gallium monophosphide (GaP), Zn_Ga–V_P, charge +1, spin 1/2, about C3v symmetry, nucleus: P with 4 Ga at 2.36 Å, 5.8 Å from the atom with the most spin, mean of 3 alike; DD-PBE0 on HSE06 geometries (remark: this charge is never the stable one; the isotropic part lacks core polarization); ³¹P Fermi contact hyperfine constant: 13.5 MHz; dipolar ³¹P hyperfine coupling T (A∥ = A_iso + 2T): 3.18 MHz